Task: estimate the r2SCAN+U result for MnPdPt2O6 (P2/m).
Answer: enthalpy of formation -1.01 eV/atom

Task: estimate the r2SCAN meta-GGA result for TiMo6S8 (P1).
Answer: enthalpy of formation -0.91 eV/atom

Q: What does r2SCAN meta-GGA give for Sc2WN4 (Fd-3m)?
A: The enthalpy of formation is -1.41 eV/atom.

Q: What does r2SCAN+U give for Pb2TiVO6 (I4mm)?
A: The enthalpy of formation is -2.31 eV/atom.

Q: What does r2SCAN+rVV10 give for U5Mo (P6mm)?
A: The enthalpy of formation is 0.18 eV/atom.

Q: What does r2SCAN meta-GGA give for RbSnBi (Pnma)?
A: The enthalpy of formation is -0.33 eV/atom.

Q: What does HSEsol give for HgVO3 (P-1)?
A: The enthalpy of formation is -1.78 eV/atom.

Task: estimate the r2SCAN+rVV10 result for MgZnSb4 (P2_1/c).
Answer: enthalpy of formation -0.11 eV/atom

Task: estimate the r2SCAN meta-GGA result for LuHfCN (R3m).
Answer: enthalpy of formation -1.47 eV/atom

Task: estimate the r2SCAN meta-GGA result for ScGaAl2 (P4/mmm).
Answer: enthalpy of formation -0.49 eV/atom

Task: estimate the r2SCAN meta-GGA result for Sc5Ta2B12 (Immm).
Answer: enthalpy of formation -0.86 eV/atom

Task: estimate the r2SCAN meta-GGA result for CaBe2N2 (I4/mcm).
Answer: enthalpy of formation -1.27 eV/atom

Q: What does r2SCAN meta-GGA give for KSnSb (P6_3mc)?
A: The enthalpy of formation is -0.41 eV/atom.

Q: What does HSE06 hybrid DFT give for Zn3V2O8 (R-3m)?
A: The enthalpy of formation is -2.00 eV/atom.

Task: estimate the r2SCAN meta-GGA result for BaNbO2N (Pmc2_1).
Answer: enthalpy of formation -2.55 eV/atom

Q: What does r2SCAN meta-GGA give for TlIr3Sb2Te6 (C2/m)?
A: The enthalpy of formation is -0.30 eV/atom.